DFT results

(2×1)-reconstructed Ge(100) surface with one Ge–SH and one Ge–H per dimer, all Ge–SH on the same side of the row, N atom (in C6H18HfN3; bonded to 2 C and Hf; one of 3 alike) of the adsorbed product of the step S-H* + Hf(NMe2)4 → S-Hf(NMe2)3* + HNMe2, coverage 0.78 per nm² by r2SCAN+rVV10 (remark: the product may have lower forms) → shortest bond length N-C 1.44 Å, longest bond length N-C 1.45 Å, bond length N-Hf 2.00 Å, height above the adsorbate-free surface's top heavy atom 3.1 Å
clean (10-10)-oriented AlN surface, N atom (in C8H24N4Ta; bonded to 2 C and Ta; one of 2 alike) of reacted Ta(NMe2)5 (split into C8H24N4Ta (on Al and N) and C2H6N (on Al)), coverage 0.59 per nm² by r2SCAN+rVV10 (remark: other products may be lower) → shortest bond length N-C 1.45 Å, longest bond length N-C 1.46 Å, bond length N-Ta 1.96 Å, height above the adsorbate-free surface's top heavy atom 3.5 Å
α-cristobalite SiO2(101) with 4.9 single silanols per nm², N atom (in C7H17HfN2O2; bonded to 2 C and Hf; one of 2 alike) of the adsorbed product of the step O-Hf(NEtMe)3* + HCOOH → O-Hf(NEtMe)2(O2CH)* + HNEtMe (earlier: Hf(NEtMe)4 binds at O-H and loses NEtMe as HNEtMe), coverage 0.61 per nm² by r2SCAN+rVV10 (remark: the product may have lower forms) → shortest bond length N-C 1.45 Å, longest bond length N-C 1.47 Å, bond length N-Hf 2.01 Å, height above the adsorbate-free surface's top heavy atom 2.4 Å
bare Ta(110) slab, N atom (bonded to 2 C and Hf, and to Ta of the surface; one of 2 alike) of intact adsorbed HfCp(NMe2)3, coverage 0.81 per nm² by r2SCAN+rVV10 (remark: partly dissociated, with a bond stretched by over 18%) → shortest bond length N-C 1.47 Å, longest bond length N-C 1.48 Å, bond length N-Hf 2.19 Å, bond length N-Ta (to the surface) 2.24 Å, height above the adsorbate-free surface's top heavy atom 2.6 Å
pristine wurtzite ZnO(10-10), N atom (in C4H13N2Si; bonded to 2 C and Si) of the adsorbed product of the step SiH(NMe2)3 → SiH(NMe2)2* + NMe2*, coverage 0.75 per nm² by r2SCAN+rVV10 (remark: the product may have lower forms) → shortest bond length N-C 1.45 Å, longest bond length N-C 1.46 Å, bond length N-Si 1.70 Å, height above the adsorbate-free surface's top heavy atom 2.6 Å